Calculated properties

When three-reactant thermal ALD of molybdenum on the Mo(111) facet, with a MoO2I2 dose, then an O2 dose, then a H2 dose (doses: 10 Pa for 2 s then 100 Pa for 10 s then 100 Pa for 10 s, with 5 s purges) is calculated with a mean-field microkinetic model on rev-vdW-DF2 (worse than guessing on published processes) (remark: this model missed its lab check; a real surface may go on oxidising; saturation is unsure, as dense layers rebuild the surface; no growth of Mo, with solid MoO2 favoured; that may be false, as this functional puts deposition too far uphill; the precursor alone deposits more if its residues can form a compound), the net Mo growth per cycle (300 °C) is 0.00 atoms/nm². We ran HSE on Nb_Hf–S_O in m-hafnium(IV) oxide (lowest-energy configuration for each charge state) (remark: the supercell may bias an open shell's anisotropy; not checked against measurements) and found that its change in formation energy at a hydrostatic volume change of -1.5% (charge -1, Fermi level at the valence band top) is 93 meV, its change in formation energy at a hydrostatic volume change of +1.5% (charge -1, Fermi level at the valence band top) is -100 meV, its change in formation energy at -2% biaxial strain in the (001) plane (charge -1, Fermi level at the valence band top) is 670 meV, its change in formation energy at +2% biaxial strain in the (001) plane (charge -1, Fermi level at the valence band top) is -590 meV, its change in formation energy at -1% strain under uniaxial stress along [100] (charge -1, Fermi level at the valence band top) is 62 meV and its change in formation energy at +1% strain under uniaxial stress along [100] (charge -1, Fermi level at the valence band top) is -68 meV.